Fe1 La1 Mo1 O6 Sr1 in P-42c, no. 112
functional: r2SCAN+U
cell volume per atom: 12 Å^3/atom